Simulation summary

compound	space group	case	method	result
Al2Cu	Immm	Ga substituting for Al, 1 in 18	GGA-PBEsol	unit cell dimension a 2.803 Å; length of lattice vector b 3.765 Å; c 8.129 Å; mean dopant-site bond length (CN = 12) 2.739 Å; ΔV/V (per-atom volumes) 0.030 %
Ga$_{2}$CO	R3m, No. 160	N$_{\mathrm{O}}$ defect, 1/7 substitution	GGA-PBEsol	unit cell dimension a 3.271 Å; c 15.86 Å; mean dopant-site bond length (CN = 4) 1.977 Å; ΔV/V (per-atom volumes) -0.729 %
AuCuSn$_{8}$	C222, No. 21	Mn$_{\mathrm{Cu}}$ defect, 1/4 substitution	GGA-PBE	unit cell dimension a 6.498 Å; length of lattice vector b 12.12 Å; c 6.469 Å; mean dopant-site bond length (CN = 8) 2.772 Å; ΔV/V (per-atom volumes) -0.380 %
ScCuSi	P31m, No. 157	-	GGA-PBEsol	unit cell dimension a 6.334 Å; c 3.916 Å